Zn2Pt9Ta (No. 123)
functional: r2SCAN
mean Bader charge on tantalum atoms: 1.88 e
mean Bader charge on platinum atoms: -0.38 e
mean Bader charge on zinc atoms: 0.78 e

Al4Ga3Ta2 (No. 12)
functional: r2SCAN
mean Bader charge on tantalum atoms: -0.15 e
mean Bader charge on gallium atoms: -0.60 e
mean Bader charge on aluminum atoms: 0.52 e

HfNiRuZn (Pmmm)
functional: r2SCAN
mean Bader charge on hafnium atoms: 1.56 e
mean Bader charge on nickel atoms: -0.62 e
mean Bader charge on ruthenium atoms: -0.99 e
mean Bader charge on zinc atoms: 0.04 e

Ga2HgTe2S2 (No. 5)
functional: r²SCAN+rVV10
mean Bader charge on mercury atoms: 0.35 e
mean Bader charge on gallium atoms: 1.00 e
mean Bader charge on tellurium atoms: -0.33 e
mean Bader charge on sulfur atoms: -0.85 e

cubic perovskite MgCsF3
functional: r2SCAN
mean Bader charge on cesium atoms: 0.90 e
mean Bader charge on magnesium atoms: 1.80 e
mean Bader charge on fluorine atoms: -0.90 e

TaTl2LiS4 (No. 5)
functional: r²SCAN+rVV10
mean Bader charge on lithium atoms: 0.90 e
mean Bader charge on thallium atoms: 0.63 e
mean Bader charge on tantalum atoms: 2.08 e
mean Bader charge on sulfur atoms: -1.06 e

Ru5Ta4Zr (No. 123)
functional: r2SCAN
mean Bader charge on zirconium atoms: 1.42 e
mean Bader charge on tantalum atoms: 1.23 e
mean Bader charge on ruthenium atoms: -1.27 e

Zn8Cu3Zr3 (No. 71)
functional: r2SCAN
mean Bader charge on zirconium atoms: 1.48 e
mean Bader charge on copper atoms: -0.34 e
mean Bader charge on zinc atoms: -0.43 e